{"formula": "TbSeBr", "sg": "Pmmn", "xc": "r²SCAN+rVV10", "hole effective mass along the b axis [m₀]": 0.39, "hole eff. mass (a direction) [m₀]": 0.62}